* Rb$_{2}$TeBr$_{6}$(101) surface [I4/m, No. 87], 18.6 Å film: DFT-PBEsol surface energy 0.1 J/m²
* La2FeCoO6 [R-3], (11-20) surface, 10.9 Å film: AM05 work function 4.7 eV
* Rb$_{2}$Zn$_{3}$O$_{4}$ (rubidium zinc oxide) [C2/c, No. 15], neutral point defect v$_\text{O}$ (site 1 of 2), 36-atom cell, from the pure elements: MACE-MPA-0+D3(BJ) (machine-learned potential) defect formation energy 4.4 eV
* Cd$_{4}$Se$_{3}$Te(11$\bar{2}$0) surface [R3m, No. 160], 10.9 Å film: HISS calculated smallest direct gap 2.228 eV
* hcp Ca(0001) surface [P6$_{3}$/mmc, No. 194], 19.2 Å film: DFT (r2SCAN) density of states within about 0.2 eV of the Fermi level 1.302 states/eV per atom
* La$_{2}$RhNiB$_{2}$N$_{2}$ [P$\bar{4}$m2, No. 115]: HISS density of states within about 0.4 eV of the Fermi level 0.208 states/eV per atom, shear modulus (Hill average) 87.50 GPa, Young's modulus (Hill average) 225.0 GPa, elastic constant C11 269.1 GPa, elastic constant C12 113.7 GPa, elastic constant C13 125.7 GPa
* ZnCN$_{2}$(10$\bar{1}$0) surface [R$\bar{3}$m, No. 166], 9.3 Å film: hybrid DFT (HSE06) electron affinity 3.5 eV
* ilmenite-type ZnGeO$_{3}$(10$\bar{1}$1) surface [R$\bar{3}$, No. 148], 4.1 Å film: HSEsol calculated smallest direct gap 4.035 eV
* 2H epsilon-GaSe, point defect Mg$_\text{Se}$ (site 2 of 2), 1 in 16: DFT-PBEsol (remark: doubtful: it includes the strain energy of another functional's geometry) substitution energy 2.4 eV
* double perovskite Ca$_{2}$OsInO$_{6}$, point defect Al$_\text{In}$, 1 in 4: DFT-PBEsol (remark: not the ground state; doubtful: two programs disagree under PBEsol) net spin moment of the cell 11.99 μB
* Sc$_{5}$GeS$_{4}$(100) surface [I4/m, No. 87], 8.2 Å film: WC (remark: doubtful: it includes the strain energy of another functional's geometry) surface energy 1.0 J/m²
* ZrIr$_{2}$In intermetallic [I4/mmm, No. 139], (100) surface plane, 6.4 Å film: DFT (LDA) work function 4.5 eV
* In2GaAlSb4 [Pm], neutral Sb vacancy (site 5 of 8), 32-atom cell, from the pure elements: DFT-PBEsol defect formation energy 1.9 eV
* TiAl3N4 [I4/mmm], Pb substituting for Ti, 12.5% Pb: PBEsol+DMFT largest lasting moment of a d shell in the paramagnet 0.737 μB, largest instantaneous moment of a d shell 1.558 μB
* Mg2La [P63/mmc], neutral Mg vacancy (site 1 of 2), 36-atom cell, La-rich: hybrid DFT (HSE06) (remark: doubtful: it includes the strain energy of another functional's geometry) defect formation energy 1.1 eV
* Ba2Pt2Al [R-3m], (10-10) surface, 5.0 Å film: DFT-PBEsol (remark: doubtful: the cells may differ in a second way, such as a distortion that only some of them made, so their differences needn't come from the stated change) distance between the film's outermost nuclei 4.770 Å
* SrB$_{2}$MnO$_{6}$ [R$\bar{3}$, No. 148], neutral point defect v$_\text{B}$, 40-atom cell: PBEsol+SOC net spin moment of the cell 8.996 μB, largest spin moment on one atom 2.729 μB, largest orbital moment on one atom, in size 0.025 μB
* MgTaGe (magnesium tantalum germanide) [P4/nmm, No. 129], (100) surface plane, 11.9 Å film: DFT (LDA) density of states within about 0.2 eV of the Fermi level 0.558 states/eV per atom
* Hf$_{3}$Ni$_{2}$Ge$_{4}$ (hafnium nickel germanide) [C2/m, No. 12]: DFT-PBEsol density of states within about 0.4 eV of the Fermi level 0.444 states/eV per atom
* POF [P2$_{1}$, No. 4], neutral point defect v$_\text{O}$, 36-atom cell, from the pure elements: SevenNet-l3i5 (machine-learned potential) (remark: doubtful: it includes the strain energy of another functional's geometry) defect formation energy 3.8 eV
* HfZrAg intermetallic [I4mm, No. 107], (100) surface plane, 6.4 Å film: DFT (LDA) (remark: doubtful: it includes the strain energy of another functional's geometry) surface energy 2.1 J/m²
* Zr3NbS8 [R-3m]: rVV10 lowest optical phonon at the zone centre (negative if imaginary) 59.85 cm⁻¹
* La$_{3}$Zn$_{2}$Al intermetallic [P4/mmm, No. 123]: hybrid DFT (HSE06) (remark: doubtful: it includes the strain energy of another functional's geometry) energy of formation -0.4 eV per atom
* Ti$_{3}$Nb$_{2}$C$_{4}$ (titanium niobium carbide) [C2/m, No. 12], (001) surface plane, 19.6 Å film: DFT-PBEsol work function 3.5 eV
* GdPdSb [P63mc], (10-10) surface, 3.9 Å film: hybrid DFT (HSE06) net moment 2.4 μB per atom
* TiPd$_{2}$ intermetallic [I4/mmm, No. 139], (001) surface plane, 12.9 Å film: EAM (force field) surface energy 1.6 J/m²
* IrCo2 [C2/m], (001) surface, 17.5 Å film: GAM net moment 1.5 μB per atom
* CaTl$_{2}$Br$_{4}$ (calcium thallium bromide) [P$\bar{1}$, No. 2], neutral point defect H$_\text{i}$, 35-atom cell: DFT-PBEsol (remark: doubtful: the moment doesn't fit the electron count, so bands are partly filled on this k-mesh) net spin moment of the cell 0.750 μB, largest spin moment on one atom 0.116 μB
* Mn3Pd7 [C2/m], (100) surface, 6.8 Å film: DFT-PBEsol (remark: not the ground state) density of states within about 0.2 eV of the Fermi level 0.823 states/eV per atom, spin polarisation near the Fermi level -13.78 %, largest spin moment on one atom 4.140 μB
* IrCo$_{4}$ intermetallic [I4/mmm, No. 139]: PET-OMat-S (machine-learned potential) volume 12 Å³ per atom
* NbNi$_{2}$Al intermetallic [P4/mmm, No. 123], (110) surface plane, 9.8 Å film: r2SCAN+rVV10 calculated band gap 0.0 eV [experiment: bulk NbNi2Al (Heusler, Fm-3m): band gap 0 eV (a metal, no gap)]
* Y$_{6}$In$_{2}$CO [Fm$\bar{3}$m, No. 225], neutral point defect C$_\text{i}$, 30-atom cell, from the pure elements: r2SCAN+rVV10 defect formation energy 0.7 eV